Calculated properties

* ZnSr₂O₂Br₂ (space group C2/m): MACE-MPA-0 (machine-learned potential) lowest optical phonon at the zone centre (negative if imaginary) 51.53 cm⁻¹
* 1T-niobium(IV) selenide, sheared by +3.6% between the [112̄0] and [0001] axes: vdW-DF-C09 density of states within about 0.2 eV of the Fermi level 0.579 states/eV per atom, mean Fermi velocity 4.817 10⁵ m/s, energy relative to the unstrained cell 1.949 meV/atom, shear stress 0.856 GPa
* Ag₂YMg (space group P4/mmm): PET-OMAD-S (machine-learned potential) volume 20 Å³ per atom
* ZrSe5 (space group Cmcm), -1.6% uniaxial strain along [001]: rVV10 (remark: doubtful) lowest optical phonon at the zone centre (negative if imaginary) -34.01 cm⁻¹